Calculated properties

Crystal  Symmetry  Case  Theory  Remark  Result
methylated amorphous SiO2 (a model of SiOCH), with 2.8 Si-CH3 and 1.4 OH per nm²  -  reaction C-H* + RuO4 → C-(RuO4·H)* at a full inhibitor layer of pivalic acid (bound by tBuCOOH + OH* → C5H9O2* + H2O; 0.7 per nm²), 1.45 nm² cell  r2SCAN+rVV10  one patch of a glass that a learned potential made; the slab may have a lower form  d(H–O) of the reacting pair at the TS 1.12 angstrom; d(O–C) of the reacting pair at the TS 2.19 angstrom; d(C–H) of the reacting pair at the TS 1.50 angstrom
4H-CSi  P63mc  vanadium substituting for carbon, 4H polytype, quasi-cubic (k) C site, neutral, 3 unpaired electrons, V relaxed off the site, like an interstitial beside a vacancy  DFT-r2SCAN  -  on-site spring constant k_min of vanadium in the most compliant direction 16.1 eV/Å²; V self-force constant in the principal direction of intermediate stiffness 30.6 eV/Å²; maximum principal value of the onsite force-constant tensor Φ_ii of the vanadium atom 30.6 eV/Å²
hydroxylated α-Al2O3(0001) surface with 15.3 bridging OH groups per nm²  -  surface Al atom (bonded to 5 O; 1.4 Å below the adsorbate-free surface's top heavy atom) beside the adsorbed product of the step O-H* + WF6 → O-WF5* + HF, coverage 0.73 per nm²  r2SCAN ΔSCF on r2SCAN+rVV10 geometries  its lab check passed, but had no case like this; its calibration, in a metal, may not carry over; the product may have lower forms  Al 2p3/2 binding energy (referenced to the vacuum level of the adsorbate-free surface, calibrated to one measured line) 77.90 eV
fluorinated monoclinic HfO2(001), with 7.6 bridging F per nm²  -  recoil ejection of F from the surface, kick 25° from the outward normal at a random open azimuth to the F atom, which has 2 F-Hf bonds to the surface and is outermost, 1.06 nm² cell at 0 K  DFT-r2SCAN  not checked against measurements  neutral F removal energy at frozen geometry 7.33 eV
pristine copper (111) surface  -  one impact of a neutral 25 eV H atom, incident along the normal, aimed at a point 0.1 Å from the highest Cu atom, on a line that passes 0.10 Å from Cu at the top and 1.36 Å from Cu 2.1 Å below the top, slab at 0 K, at the moment of the greatest force on the projectile  r2SCAN molecular dynamics  the pseudopotentials make the closest collision's repulsion too high; one trajectory, not a mean; leaves out the loss to the electrons, which may be larger  total force on the impinging particle 151.2 eV/Å; d(projectile–nearest Cu) 0.68 angstrom; vertical distance of the projectile below the host's top atom (negative above it) -0.66 angstrom; kinetic energy of the projectile 0.63 eV
amorphous InGaZnO4 of low density (5.24 g/cm³)  -  O atom (neighbours Ga at 1.85 Å (which has 4 O), Ga at 1.93 Å (5 O), Zn at 2.12 Å (4 O), In at 2.25 Å (6 O); 3.6 Å from the defect) at an O vacancy (charge 0; the missing O was bonded to 2 In and 1 Ga; nearest metals In at 1.7 Å, In at 1.8 Å, Ga at 2.2 Å, Ga at 2.9 Å and In at 3.4 Å)  HSE06 ΔSCF on r2SCAN geometries  not checked against measurements; a learned potential made the glass  O 1s core-level binding energy shift relative to the O average in the defect-free film -0.04 eV
β-phase Si3N4 (0001) surface functionalized with NH2 at 6.0 groups/nm² and NH at 6.0 groups/nm²  -  etch step (*N)2SiF2 + MeOH(g) → (*N)SiF2(OCH3) + *NH (MeOH breaking the Si-N back bond; once the site has reacted with 1 HF; the site also has a dative bond to *NH2), 1.50 nm² cell  RPBE//r2SCAN+rVV10  r2SCAN+rVV10 missed its lab check on barriers; other bonds change too  reverse activation energy 2.96 eV
the reaction C2H5* + O* → CH3CH* + OH* on Ir(211)  -  -  rev-vdW-DF2  this method missed its lab check  transition-state energy relative to the separately adsorbed reactants 1.54 eV
cyclo[CH(SiI3)CHCHCHCH]* ⟶ (Cp)* + SiI3* on NbSi2(10-12) with Si termination  -  -  RPBE//rev-vdW-DF2  -  energy of the activated complex relative to the reactant in the gas phase 0.98 eV
gas-phase reaction Ru(dmamp)2 → Ru(dmamp) + dmamp  -  dmamp: 1-dimethylamino-2-methyl-2-propoxo  PBE0-D3(BJ)  -  r(Ru-O), leaving ligand, reactant geometry 1.963 angstrom; r(Ru-N), leaving ligand, reactant geometry 2.124 angstrom; sum of Wiberg-Mayer bond orders to the leaving ligand 0.98; net Bader charge on the leaving group in the reactant -0.52 e; D_e (frozen fragment geometries) 551 kJ/mol
wurtzite Ga0.75Sc0.25N with 16.7% La on the cation sublattice  -  stress-free, one quasi-random Ga28Sc12La8N48 cell, uniform polarization reversal through the layered hexagonal structure  r2SCAN+rVV10  this method missed its lab check; real films switch at far lower fields  intrinsic E_c from the steepest slope of the path (forward) 19.9 MV/cm; ideal coercive field from the steepest point of the switching energy profile, backward 22.2 MV/cm
gas-phase dissociative electron attachment e⁻ + AlH(OiPr) → AlH⁻ + OiPr  -  -  B2GP-PLYP-D3(BJ)//ωB97X-D3(BJ)  not checked against measurements  reaction threshold energy from thermochemistry at 0 K 3.47 eV
GeTe  R3m  polar rhombohedral structure, in tension along [0001], other stresses relaxed  DFT-r2SCAN  -  frequency of the softest non-translational phonon mode in a small supercell under 10% tensile strain (negative values denote imaginary modes) 1.13 THz
clean (0001) surface of ruthenium  -  reaction SiH3(NiPr2) → SiH2(NiPr2)* + H* (SiH3(NiPr2) = (diisopropylamino)silane) at a full inhibitor layer of (dimethylamino)trimethylsilane (bound by SiMe3(NMe2) → SiC5H14N* + ½ H2; 1.9 per nm²), less one molecule per cell,, 1.57 nm² cell, gas at 10 Pa  transition-state theory on rev-vdW-DF2//r2SCAN+rVV10  not checked against measurements; an upper limit; with estimated vibrations  log10 of the probability of reaction per gas-surface collision at 250 °C 0.0
CH2-bridged OSG (SiCOH) with CH2 at 25% of the bridging sites (modeled as Si32C16O48H32)  -  reaction Si-O + H2 → Si-H + H-O of one molecule with one Si-O bond, at one 1.63 Å bond picked as typical, with the attacked Si bonded to 4 O, and the leaving O to 2 Si at an angle of 144° to the bond  r2SCAN on r2SCAN+rVV10 geometries  not checked against measurements; the glass is a bond-switching model  energy of the pre-reaction complex relative to the gas-phase molecule and the bare glass -0.03 eV
BeO  P63mc  growth-type intrinsic stacking fault (I1) on (0001), under 3% tensile strain along the plane's normal, counting the work against that constant stress  LDA on r2SCAN geometries  -  electron potential-energy step across the fault, towards the cation face -0.096 eV
Rh(cyclo[C(CH2)CHCHCHCH])(chd) adsorbed on Rh(211)  -  chd: 1,3-cyclohexadiene  rev-vdW-DF2  this method missed its lab check; a bond is so stretched that an adsorbate may be little more than its pieces  formation energy relative to Rh(s), CH4(g) and H2(g) 8.88 eV
aqueous ligand exchange [In(H2O)6]³⁺ + C4H5NO4²⁻ → [In(C4H5NO4)(H2O)4]⁺ + 2 H2O  -  ligand, in any protonation state: iminodiacetate  ωB97M-V/SMD//B3LYP-D4 with 12 explicit outer waters  this method missed its lab check; the method's mean absolute error on like measurements is 1.8 log units; a structure keeps a stray imaginary mode  log₁₀ K_bind (25 °C) 17.2; Δ_rG⦵(25 °C) -97.9 kJ/mol
NH2⁻ + CrO2Cl fragmentation channel in DEA to gaseous CrO2Cl(NH2)  -  -  B2GP-PLYP-D3(BJ)//ωB97X-D3(BJ)  not checked against measurements; the double hybrid and the other functionals disagree; spin-contaminated  reaction threshold energy from thermochemistry at 0 K 5.45 eV
tolbachite (CuCl2)  C2/m  -  optB88-vdW//rev-vdW-DF2  not checked against measurements; open d shells are described poorly without a U  heat of formation at 298 K from solid copper and Cl2 gas at 1 bar, with harmonic phonons -0.699 eV atom⁻¹
gas-phase dissociative ionization e⁻ + SiMe2(SH) → SiMe2⁺ + SH + 2 e⁻  -  -  r2SCAN-D4//ωB97X-D3(BJ)  not checked against measurements  reaction threshold energy from thermochemistry at 0 K 10.61 eV
bare Mo(110)  -  reaction MoO2Cl2 → MoO2Cl* + Cl* at a full inhibitor layer of trichloro(propyl)silane (bound by Si(nPr)Cl3 → SiC3H7* + 3 Cl*; 2.0 per nm²), less one molecule per cell,, 1.54 nm² cell, gas at 10 Pa  transition-state theory on r2SCAN+rVV10  not checked against measurements; an unconfirmed saddle; the inhibitors move aside, over an unknown barrier; the reference layer relaxed to a lower form; with estimated vibrations  Arrhenius activation energy for reaction from the adsorbed state (400 °C) 0.24 eV; log10 of the frequency factor for reaction of the adsorbed molecule in s⁻¹ at 400 °C 13.2; common logarithm of the forward reaction rate coefficient (per second, from the adsorbed state) at 400 °C 11.4; log10(k_−1/s⁻¹) for the reverse step at 400 °C 9.9; log10 of the gross forward rate per site in s⁻¹ at 400 °C, not corrected for the reverse reaction 4.2
Au5Sr  P6/mmm  -  r2SCAN + SOC + Boltzmann transport  the same calculation in r2SCAN missed its lab check  a-axis electron mean free path at 295 K, ρλ/ρ_ph 6.56 nm; phonon-limited electron mean free path at 295 K along the c axis, calculated as ρλ divided by the phonon-limited resistivity 8.75 nm; current-weighted average electronic mean free path in the a direction at 295 K 7.54 nm; current-weighted average electronic mean free path in the c direction at 295 K 9.32 nm
gas-phase dissociative ionization e⁻ + SnMe2(iPr) → SnMe2 + iPr⁺ + 2 e⁻  -  -  B2GP-PLYP-D3(BJ)//ωB97X-D3(BJ)  not checked against measurements  reaction threshold energy from thermochemistry at 0 K 8.64 eV